According to PBEsol+D3(BJ), the (010) surface of LaAuS2 (C2/m) (4.6 Å film) (remark: doubtful: it includes the strain energy of another functional's geometry) has a surface energy of 0.73 J/m².
At the HSE06 hybrid DFT level, Cu substituting for Ag in Ag2HgSnSe2Te2 (C2) (1 in 8) shows a theoretical widest gap near the Fermi level of 0.398 eV and a theoretical gap between filled and empty levels of 0.398 eV.
At the r2SCAN meta-GGA level, a (10-10)-oriented Y3NiIn5 surface (P-62m, no. 189) (19.1 Å slab) shows a mean distance to the nearest neighbour of 2.861 Å, a distance between the film's outermost nuclei of 17.77 Å and a shortest distance between two atoms of 2.745 Å.
According to r2SCAN meta-GGA, Ga3Al2P4Sb (C2) has a volume of 21.9 Å³ per atom.
According to HSE06 hybrid DFT, Rh at the Si position (RhSi) in zircon-type ZrSiO4 (dopant: Rh, 25%) has a lattice constant a of 6.640 Å, a lattice constant c of 6.086 Å, a mean distance from the doped site to its 4 nearest neighbours of 1.891 Å and a change in volume per atom of 2.663 %.
At the optB88-vdW level, Sr at the Ba position (SrBa) (7-fold site) in orthorhombic dibarium silicate (Pnma, no. 62) (1 of 8 replaced) (remark: doubtful: it includes the strain energy of another functional's geometry) shows a substitution energy of -0.19 eV.
At the r2SCAN meta-GGA level, the (11-20) surface of MgHf2C (R-3m) (9.8 Å film) shows a density of states within about 0.2 eV of the Fermi level of 0.692 states/eV per atom.
At the r2SCAN+SOC level, NaLuSe2 (R-3m) shows a formation energy of -1.93 eV per atom.
At the DFT (PBEsol) level, a (10-10)-oriented MgZr3 surface (R-3m, no. 166) (9.1 Å slab) shows a surface energy of 1.54 J/m².
According to PET-OMat-S (machine-learned potential), the (100) surface of TaCo4Al3 (I4/mmm) (6.1 Å film) has a surface energy of 1.98 J/m².
At the DFT (PBEsol) level, Co5Cu2 (R-3m, no. 166) shows a theoretical band gap of 0.00 eV.
At the r2SCAN+rVV10 level, Ge substituting for Ga in AuGa2Se4 (P-42m) (1 in 8) shows a substitution energy of 0.75 eV.